Task: estimate the r²SCAN result for a C dopant on a B site complexed with a N vacancy in h-boron nitride (at the measured lattice, charge +1, Cs symmetry, atom: the defect's C, with 2 N as neighbours).
Answer: highest local vibrational mode (LVM) frequency with only this atom allowed to move 1194 cm^-1, single-atom vibrational frequency along the axis of intermediate stiffness with all other atoms frozen 857 cm^-1 and Einstein wavenumber along the softest principal axis (all other atoms fixed) 328 cm^-1